Calculated properties

With r²SCAN, we obtain for RuAl (ruthenium monoaluminide) (space group Pm-3m, cubic) (under a constant hydrostatic pressure of 8 GPa, in tension along [100], other stresses relaxed, stress and strain counted from the hydrostatic state) (remark: not checked against measurements) an ideal tensile strength (first maximum of the true stress) of 29.4 GPa and an engineering tensile strain at peak stress of 16.3 %.
Calculations on a regular Hf-O bond near the interface of monoclinic HfO2(001) on amorphous SiO2 (0.3 Å into the monoclinic HfO2 from interface 1, total charge 0, reaction: Hf-O + H2O → Hf-OH + H-O) with HISS (remark: one path at one site in one model; not checked against measurements) yield an initial-state energy relative to the isolated neutral site and gas-phase H2O of -0.76 eV, an apparent activation energy relative to the separated neutral site and gas-phase H2O of 0.86 eV and a final-state energy, EFS, with the bare neutral site and H2O in the gas phase as the energy zero of -0.18 eV.
Calculations on an Al atom (bonded to 3 C, and to 2 Ni of the surface) of intact adsorbed AlEt3 on bare NiSi(010), in the setting Pnma, whose b is the shortest axis (coverage 0.89 per nm²) with r2SCAN+rVV10 (remark: the thin slab distorts; the surface is metastable, as it has a lower form; at best metastable, as a reacted form is lower) yield a min. Al-C bond distance of 1.98 Å, a max. Al-C bond distance of 2.21 Å, a closest Al–Ni contact distance to the surface of 2.45 Å, a longest Al–Ni(surf) bond length of 2.59 Å and a height above the topmost non-hydrogen atom of the adsorbate-free surface of 2.3 Å.
With RPBE//r2SCAN+rVV10, we obtain for the reaction OH* + MeSO3H → O3SMe* + H2O (surface group's replacement) on hydroxylated m-HfO2(-111) with 2.3 terminal and 2.3 bridging OH groups per nm² (1.31 nm² cell) (remark: not checked against measurements; a more strongly bound state lies off this path) a reactant adsorption energy (negative if bound) of 0.01 eV.
Calculations on iron incorporated on the gallium sublattice paired with a hydrogen interstitial in beta-gallium sesquioxide (space group C2/m, monoclinic) (charge +1, at a 6-fold site of Ga, Cs symmetry) with PBEsol at r2SCAN's lattice yield a hydrogen–oxygen bond distance in the defect center of 1.115 Å and a H···A distance (A = nearest acceptor faced by the defect H, here O) of 1.334 Å.
Calculations on a surface Mo atom (bonded to H and 10 Mo, and to 2 C of the adsorbate; 0.1 Å above the adsorbate-free surface's top heavy atom) beside reacted EtI (split into C2H5 (on Mo) and I (on Mo)) on pristine Mo(110) (coverage 0.89 per nm²) with r2SCAN+rVV10 (remark: other products may be lower) yield a bonded Mo–H distance of 2.01 Å, a smallest bond length d(Mo–Mo) of 2.73 Å, a longest Mo–Mo bond length of 3.18 Å, a min. Mo-C bond length (C in adsorbate) of 2.36 Å and a maximum bond length r_max(Mo–C_ads) of 2.51 Å.
Calculations on epsilon-NiIn with HSE (remark: not checked against measurements; this method has a lower state, which isn't used) yield a ρ₀λ product along a (constant mean free path approximation) of 33.2 ×10⁻¹⁶ Ω m², a product of bulk resistivity and electron mean free path for current along c, with constant mean free path of 6.15 ×10⁻¹⁶ Ω m² and a ρλ averaged over directions at constant λ of 13.5 ×10⁻¹⁶ Ω m².
Calculations on tricarbonyl(cycloheptatriene)molybdenum adsorbed on a full inhibitor layer of acetylacetone (enol) (bound by Hacac → C5H7O2* + ½ H2; 2.7 per nm²), less one molecule per cell, on bare W(110) surface (1.48 nm² cell, gas at 10 Pa) with transition-state theory on optB88-vdW//r2SCAN+rVV10 (remark: not checked against measurements; with estimated vibrations) yield a log10 of the equilibrium site occupancy (fraction of sites) by the intact molecule at 250 °C, neglecting reactions of 0.0.
Calculations on the reaction [C6H4N3]* + MoO2Cl2 → Cl* + [C6H4N3]MoO2Cl at a full inhibitor layer of benzotriazole (bound by benzotriazole + OH* → C6H4N3* + H2O; 2.1 per nm²), less one molecule per cell, on non-crystalline SiO2 with 4.1 surface OH groups per square nanometer (1.45 nm² cell, gas at 10 Pa) with transition-state theory on rev-vdW-DF2//r2SCAN+rVV10 (remark: not checked against measurements; an unconfirmed saddle; one patch of a glass that a learned potential made; the reference layer relaxed to a lower form; the separated products may be too high; the slab has a lower form; with estimated vibrations) yield a common logarithm of the net per-site reaction rate in s⁻¹ at 250 °C, competition from other reactions ignored of -8.6, a common logarithm of the net per-site reaction rate in s⁻¹ at 400 °C, competition from other reactions ignored of -6.8 and a common logarithm of the net per-site reaction rate in s⁻¹ at 550 °C, competition from other reactions ignored of -5.6.
Calculations on a freestanding 1.02-nm-diameter nanowire oriented along the [110] direction of Cu (copper) (space group Fm-3m, cubic) (18 atoms per repeat) with PBEsol on rescaled r2SCAN geometries (remark: this method missed its lab check on elements' work functions) yield a work function of 4.51 eV.
With LAK on r2SCAN geometries, we obtain for a Zn atom (bonded to 4 O; to 5 O without the defect; 3.80 Å from the defect) at an O vacancy holding one H (charge +1; as H on metal; the missing O was bonded to 1 In, 1 Ga and 2 Zn; nearest metals Zn at 1.9 Å, Ga at 1.9 Å, In at 2.2 Å, Zn at 2.4 Å and In at 3.4 Å) in amorphous In-Ga-Zn-O (In:Ga:Zn = 1:1:2) (remark: such values missed their lab check; a learned potential made the glass) a ⁶⁷Zn C_Q of -16.2 MHz.
Calculations on one He atom on free-standing pristine monolayer InSe with transition-state theory on r2SCAN+rVV10 (remark: not checked against measurements; rough, by a factor of ten or more; no tunnelling) yield a base-10 logarithm of the membrane-crossing rate per opening in s⁻¹ from the gas phase at 1 bar and 25 °C of -16.4, a log10 of the frequency factor in s⁻¹ for passage through a single pore from the gas at 1 bar, 25 °C of 6.1, a base-10 logarithm of the membrane-crossing rate per opening in s⁻¹ from the gas phase at 1 bar and 400 °C of -3.5 and a log10 of the frequency factor in s⁻¹ for passage through a single pore from the gas at 1 bar, 400 °C of 6.5.